Calculated properties

With rev-vdW-DF2, we obtain for the band of the symmetric C-H stretch of CH3 bonded to Si (3 modes per cell) at the reacting site after the step Hf-O-H* + SiMe3(NMe2) → Hf-O-SiMe3* + HNMe2 (earlier: HfCl4 binds at O-H and loses Cl as HCl, then H2O replaces the grafted group's Cl with OH, releasing HCl (three times)) on low-cristobalite SiO2(101) (single-silanol coverage: 4.9 nm⁻²) (slab model with a cell area of 1.6 nm²) (remark: not checked against measurements; another conformer than in r2SCAN+rVV10; the product may have lower forms) a surface-normal component of the infrared intensity per cell of 4.7 km/mol.

With GGA-PBEsol, we obtain for the band of the bend of SiH bonded to three Si (2 modes per cell) at the reacting site before the step Si-H* + B2H6 → Si-B2H5* + H2 on Si(100)-(2×1), with one H on each dimer atom (1.2 nm² cell) (remark: not checked against measurements) a surface-normal component of the infrared intensity per cell of 0.1 km/mol.